Simulation summary

1. Hf6AlAs2 [P-62m]: r2SCAN lattice parameter a 7.248 Å, unit cell dimension c 3.850 Å, crystallographic density Dx 11.83 g/cm3, mean nearest-neighbor separation 2.765 Å, minimum nearest-neighbour distance 2.653 Å
2. α-titanium [P6₃/mmc, no. 194], Ga_Ti center, x_Ga = 3.12%: r2SCAN lattice parameter a 2.926 Å, unit cell dimension c 4.630 Å, average of the 12 shortest interatomic distances from the doping site 2.859 Å, ΔV/V (per-atom volumes) -0.745 %
3. SrMnSi, (100) thin film, ~10 Å thick, indexed on the ordered crystal's axes, outermost Sr replaced by Ba: PBEsol E_vac − EF 2.65 eV
4. Mg₃ZnAl₃Ge₂ [P-62m, no. 189]: vdW-DF-cx computed band gap Eg 0.00 eV
5. La₂Ir₄AsP₃ [P-4m2, no. 115], neutral Irᵢ center, pure-element reservoirs, 30-atom supercell: r2SCAN (remark: doubtful: the cell, or its vacuum, may be too small for this result) E_f 2.69 eV
6. D019 trititanium aluminide, Pb_Ti center, x_Pb = 16.7%: TM computed ε(lowest unoccupied) − ε(highest occupied) 0.000 eV
7. YAl₃O₆, (100) thin film, ~10 Å thick, indexed on the ordered crystal's axes, outermost Al replaced by Sc: HSE06 EA 1.14 eV
8. TiRhCu(110) [I4mm, no. 107], thickness t = 6.7 Å: HSE06 E_vac − EF 4.44 eV
9. Ba₃MgAg₂(110) [P4/mmm, no. 123], thickness t = 5.7 Å: HISS E_vac − EF 2.23 eV
10. In₃GaAs₂Sb₂ [Pmm2, no. 25], Bi_Sb center, 1/8 substitution: HSE06 (remark: doubtful: it includes the strain energy of another functional's geometry) substitution energy E_sub 0.45 eV
11. Nb₂W₂SeTe₇ [P3m1, no. 156]: HSE06 D(E) averaged from about 0.4 eV below to about 0.4 eV above EF 0.382 states/eV per atom
12. MnC2O6 [R-3], sheet, 1 layer: PBEsol+SOC EA 6.07 eV
13. Nb4O5 [P42/nmc], Bi substituting for Nb, 1 in 16: SevenNet-0 (machine-learned potential) substitution energy E_sub 2.44 eV
14. Y₅AuSe₄(100) [I4/m, no. 87], thickness t = 13.6 Å: HSE06 computed band gap Eg 0.00 eV
15. RuRhCoNi₂ [Cm, no. 8]: PBEsol computed band gap Eg 0.00 eV
16. Co₇IrGe₈ [R3, no. 146]: HSE06 (remark: doubtful: it includes the strain energy of another functional's geometry) ΔH_mix relative to CoGe (P213) and IrGe (P213) -0.116 meV per atom